Simulation summary

compound  symmetry  system  functional  remark  result  experimental value
ordered Rb₀.₅K₀.₅Br  Fm3̄m  at the lattice parameters of RbKCl₂  revPBE0  -  softest optical mode frequency at q = 0 (negative if unstable) 94.45 cm^-1  -
F₆MgSn  Fm3̄m  -  PET-MAD-S 1.6 (machine-learned potential)  -  softest optical mode frequency at q = 0 (negative if unstable) -54.21 cm^-1  -
Mg₂O₄Si  Cmc2₁  pressurized to 10 GPa  PBEsol  -  softest optical mode frequency at q = 0 (negative if unstable) 106.9 cm^-1; average ε_∞ 3.276; orientationally averaged refractive index in the long-wavelength limit 1.810  Mg2O4Si (olivine) at ambient pressure: refractive index = 1.651 (at 589 nm, mean index)
tetragonal rutile O₂Sn  -  -  HISS  -  softest optical mode frequency at q = 0 (negative if unstable) 139.3 cm^-1  -
Ge₄Hf₄PdPt₃  P4̄3m  at the lattice parameters of Ti₄PdPt₃Ge₄  r2SCAN  -  softest optical mode frequency at q = 0 (negative if unstable) 105.3 cm^-1  -
BiLi₂Mg₂Sb  P4mm  -  PBEsol+D3  -  softest optical mode frequency at q = 0 (negative if unstable) 64.38 cm^-1  -
Ba3S2Te  P-3m1  on the lattice of Pb3S2Te  PET-OMAD-S (machine-learned potential)  -  softest optical mode frequency at q = 0 (negative if unstable) 91.25 cm^-1  -
CSi₅  P3m1  ε_biax = +1.6% in the (0001) plane, all other strains zero  MACE-MPA-0 (machine-learned potential)  -  softest optical mode frequency at q = 0 (negative if unstable) 100.3 cm^-1  -
B₂FeV  Amm2  pressurized to 10 GPa  HSE06  doubtful  softest optical mode frequency at q = 0 (negative if unstable) 240.7 cm^-1  -
CuHfZr₄  P4/mmm  -  HSE06  -  softest optical mode frequency at q = 0 (negative if unstable) 69.19 cm^-1  -
CoPt2Al4  R-3m  +2.4% biaxial strain in the (0001) plane  PBEsol  -  softest optical mode frequency at q = 0 (negative if unstable) 70.05 cm^-1  -
L12 Ag3Mg  Pm-3m  -  PBEsol  -  softest optical mode frequency at q = 0 (negative if unstable) 107.2 cm^-1  -